{"formula": "α-cristobalite SiO2(101) with 4.9 single silanols per nm²", "case": "band of the bend of OH bonded to Si (mixed with the Si-O stretch of OH bonded to Si; motion of the slab's own bonds; one mode per cell) at the reacting site before the step O-H* + HfCp(NMe2)3 → O-Hf(NMe2)3* + CpH, 1.6 nm² cell", "xc": "PBEsol", "remark": "not checked against measurements", "infrared band strength per cell for out-of-plane polarisation [km/mol]": 11}